Calculations on a niobium-on-titanium substitution in TiNi₂ZnAl₄ (space group #139) (substitution level 1/4) with PET-MAD-S 1.6 (machine-learned potential) yield a substitution energy of -0.08 eV.
With DFT-r2SCAN, we obtain for a zinc-on-copper substitution in AgCu₂O₄ (space group #15) (substitution level 1/8) a substitution energy of -0.66 eV.
With DFT-r2SCAN, we obtain for a sulfur-on-boron substitution in TbIr₃B₂ (space group #191) (substitution level 1/12) (remark: doubtful: it includes the strain energy of another functional's geometry) a substitution energy of 1.46 eV.
With r2SCAN+rVV10, we obtain for an iron-on-iridium substitution in Nb₂Ir₂GaBi (space group #43) (substitution level 1/8) (remark: doubtful: it includes the strain energy of another functional's geometry) a substitution energy of 1.92 eV.
Calculations on a niobium-on-hafnium substitution (8-fold site) in Hf₅Ge₃ (space group #193) (substitution level 1/20) with DFT-PBEsol yield a substitution energy of 0.02 eV.
With DFT-PBEsol, we obtain for a zirconium-on-hafnium substitution in MgHfPd₂ (space group #225) (substitution level 1/8) a substitution energy of 0.03 eV.
With MACE-MPA-0 (machine-learned potential), we obtain for a europium-on-barium substitution in Ba₂ScRuO₆ (space group #225) (substitution level 1/6) (remark: not the ground state) a substitution energy of -0.07 eV.
With DFT-r2SCAN, we obtain for Cd substituting for Sc in ScTe (space group P63/mmc) (1 in 16) a substitution energy of 2.18 eV.